First-principles data

1. MgZnSeS [P1], -2.4% biaxial strain in the (001) plane: DFT-LDA V/N 21.0 Å^3/atom
2. LuScTa2O8 [C2], on the lattice of YLuTa2O8: DFT (PBEsol) ε(0) 32.5
3. SiN<sub>2</sub> [Pa-3], uniaxial strain ε = +1.5% along [110]: r2SCAN meta-GGA V/N 7.4 Å^3/atom
4. Zn2HfO4 [Fd-3m]: DFT (PBEsol) electron effective mass m* 0.33 m0